DFT results

## fcc copper, uniaxial strain ε = -1.5% along [001]
WC results
density of states within about 0.2 eV of the Fermi level: 0.291 states/eV per atom
mean Fermi velocity: 11.18 10⁵ m/s

## Ge3Sn4C3 [R3m]
r²SCAN results
density of states within about 0.2 eV of the Fermi level: 0.299 states/eV per atom

## rock-salt TiC [Fm-3m], +1% uniaxial strain along [110]
TM results
density of states within about 0.2 eV of the Fermi level: 0.145 states/eV per atom
energy relative to the unstrained cell: 1.248 meV/atom
uniaxial stress, positive in tension: 4.344 GPa

## intermetallic Cr2Cu5Ni [I4/mmm], using the Cr2Co5Ni cell parameters
r2SCAN+rVV10 results
density of states within about 0.2 eV of the Fermi level: 0.414 states/eV per atom
spin polarisation near the Fermi level: 37.02 %
largest spin moment on one atom: 3.300 μB

## intermetallic Cu7Cd [Fm-3m]
r²SCAN results
density of states within about 0.2 eV of the Fermi level: 0.300 states/eV per atom

## Ti2Co2Pd2GaAl [P-4m2]
AM05 results
density of states within about 0.2 eV of the Fermi level: 0.931 states/eV per atom
spin polarisation near the Fermi level: -6.78 %
largest spin moment on one atom: 0.352 μB

## Ca2N2S [C2/c]
GGA-PBEsol results
density of states within about 0.2 eV of the Fermi level: 0.500 states/eV per atom

## intermetallic MgNb2Pt4Zn [R-3m]
GGA-PBEsol results
density of states within about 0.2 eV of the Fermi level: 0.723 states/eV per atom

## intermetallic Fe6CoNi [P-6m2]
PBEsol+SOC results
density of states within about 0.2 eV of the Fermi level: 1.329 states/eV per atom
largest spin moment on one atom: 2.482 μB
largest orbital moment on one atom, in size: 0.086 μB

## zirconium titanium vanadium selenide ZrTiVSe6 [Cm]
rVV10 results
density of states within about 0.2 eV of the Fermi level: 0.525 states/eV per atom
spin polarisation near the Fermi level: 71.44 %
largest spin moment on one atom: 1.177 μB

## ZrRhPdCu [Pmmm]
WC results
density of states within about 0.2 eV of the Fermi level: 0.211 states/eV per atom
mean Fermi velocity: 3.950 10⁵ m/s

## intermetallic Sc4CoCu3 [P4/mmm], (001) plane strained biaxially by -3.6%, remaining dimensions unchanged
GGA-PBEsol results
density of states within about 0.2 eV of the Fermi level: 0.720 states/eV per atom
spin polarisation near the Fermi level: -0.53 %
magnetocrystalline anisotropy (positive for an easy axis): 0.001 meV/atom
magnetocrystalline anisotropy per volume (positive for an easy axis): 0.009 MJ/m³
orbital moment of the most magnetic element: 0.020 μB
mean in-plane stress, positive in tension: -9.507 GPa

## TaRhNi2 [P4/mmm]
r2SCAN+rVV10 results
density of states within about 0.2 eV of the Fermi level: 0.235 states/eV per atom
mean Fermi velocity: 3.209 10⁵ m/s

## magnesium platinum boride Mg2Pt4B [Cmmm], -3% biaxial strain parallel to (001)
r²SCAN results
density of states within about 0.2 eV of the Fermi level: 0.282 states/eV per atom
energy relative to the unstrained cell: 33.86 meV/atom
mean in-plane stress, positive in tension: -12.88 GPa

## intermetallic VNi [Amm2]
HSE results
density of states within about 0.2 eV of the Fermi level: 0.908 states/eV per atom

## Ti3S5Se [R3]
DFT-LDA results
density of states within about 0.2 eV of the Fermi level: 0.202 states/eV per atom

## gallium sulfide Ga3S4 [C2/m]
DFT-LDA results
density of states within about 0.2 eV of the Fermi level: 0.193 states/eV per atom

## intermetallic NiAgGa4 [P4/mmm], -3% axial strain along [001] at fixed cross-section
r²SCAN results
density of states within about 0.2 eV of the Fermi level: 0.314 states/eV per atom
uniaxial stress, positive in tension: -3.682 GPa

## intermetallic Ba2PtFeZn6 [Fm-3m]
AM05 results
remark: doubtful
density of states within about 0.2 eV of the Fermi level: 0.534 states/eV per atom

## HfZr2Se3Te3 [P3m1]
HSE results
density of states within about 0.2 eV of the Fermi level: 0.120 states/eV per atom

## ZnTiGa2 [P4/mmm]
TM results
density of states within about 0.2 eV of the Fermi level: 0.267 states/eV per atom
mean Fermi velocity: 7.110 10⁵ m/s

## intermetallic LaCuPb [P63mc], +1.5% biaxial strain parallel to (10-10)
r²SCAN results
density of states within about 0.2 eV of the Fermi level: 0.213 states/eV per atom
energy relative to the unstrained cell: 3.818 meV/atom
mean in-plane stress, positive in tension: 1.557 GPa

## cadmium mercury oxide Cd4HgO5 [I4/m]
PBEsol+SOC results
density of states within about 0.2 eV of the Fermi level: 0.166 states/eV per atom

## intermetallic Ru4Ni5Pt [Amm2], using the Co4Ni5Pt cell parameters
r²SCAN results
density of states within about 0.2 eV of the Fermi level: 1.150 states/eV per atom